CrCo3S4 (space group P-43m, cubic), biaxially strained by +2% in the (001) plane | optB88-vdW | strain-induced change in total energy: 5.757 meV/atom | direction-averaged in-plane stress σ_ip (positive for tension): 2.617 GPa
CsVN2 (space group Fd-3m, cubic), uniaxial strain ∥ [110]: -0.5% | PET-OMat-S+D3(BJ) (machine-learned potential) | strain-induced change in total energy: 0.140 meV/atom | σ_uniaxial (tensile > 0): -0.552 GPa
ordered WSe1.25S0.75 (space group Cm, monoclinic), ε = +1.5% along [010], all other strain components zero | r2SCAN+D3(BJ) | strain-induced change in total energy: 2.832 meV/atom | σ_uniaxial (tensile > 0): 3.139 GPa
C31H19N3 (space group Cc), -1.5% biaxial strain in the (001) plane | PET-OMAD-S+D3(BJ) (machine-learned potential) | strain-induced change in total energy: 0.098 meV/atom | direction-averaged in-plane stress σ_ip (positive for tension): -0.159 GPa
Ta3W2Mo (space group Cmmm, orthorhombic), biaxially strained by -1% in the (100) plane | r²SCAN (remark: doubtful) | strain-induced change in total energy: 2.994 meV/atom
Ru4CoPtAl6 (space group P4/mmm, tetragonal), biaxially strained by -1% in the (001) plane | PET-OMat-S (machine-learned potential) | strain-induced change in total energy: 2.562 meV/atom | direction-averaged in-plane stress σ_ip (positive for tension): -3.063 GPa
pyrochlore Sc2Si2O7 (space group Fd-3m), +4.5% shear strain between [001] and [110] | PBEsol | strain-induced change in total energy: 8.172 meV/atom | τ: 6.372 GPa
cubic perovskite strontium ferrate(IV) (space group Pm-3m, cubic), biaxially strained by -1% in the (001) plane | PET-OMat-S (machine-learned potential) | strain-induced change in total energy: 2.081 meV/atom | direction-averaged in-plane stress σ_ip (positive for tension): -2.818 GPa
NbCr3Al2C2 (space group P3m1, trigonal), biaxially strained by -2% in the (0001) plane | HISS | strain-induced change in total energy: 13.57 meV/atom | direction-averaged in-plane stress σ_ip (positive for tension): -9.385 GPa
CSi5 (space group R32), -1% biaxial strain in the (0001) plane | N12 | strain-induced change in total energy: 2.838 meV/atom | direction-averaged in-plane stress σ_ip (positive for tension): -2.852 GPa
scheelite-type BaWO4 (space group I41/a), +4.5% shear strain between [001] and [110] | PBEsol | strain-induced change in total energy: 2.794 meV/atom | τ: 1.194 GPa
Au6InSn (space group Cmmm, orthorhombic), +0.75% [100]/[010] shear strain | PET-OMat-S (machine-learned potential) | strain-induced change in total energy: 0.046 meV/atom | τ: 0.107 GPa
Ag2Te3 (space group Fdd2), +5.4% shear strain between [001] and [100] | r²SCAN | strain-induced change in total energy: 5.090 meV/atom | τ: 0.953 GPa
bcc molybdenum, uniaxial strain ∥ [001]: +1.2% | spline MEAM (force field) | strain-induced change in total energy: 2.455 meV/atom | σ_uniaxial (tensile > 0): 4.107 GPa
magnesium orthosilicate (Mg2SiO4) (space group P-3m1, trigonal), uniaxial strain ∥ [1-100]: -0.75% | rigid-ion Morse (force field) | strain-induced change in total energy: 0.203 meV/atom | σ_uniaxial (tensile > 0): -0.827 GPa
Ir3Si (space group I4/mcm, tetragonal), biaxially strained by +1.5% in the (001) plane | PET-OMAD-S (machine-learned potential) | strain-induced change in total energy: 9.109 meV/atom | direction-averaged in-plane stress σ_ip (positive for tension): 6.831 GPa